## cubic Sr4Bi3 (I-43d), +3.6% shear, axes [110] and [001]
PBE+D4 results
remark: doubtful
density of electronic states g(E) within roughly 0.4 eV on either side of the Fermi level: 0.547 states/eV per atom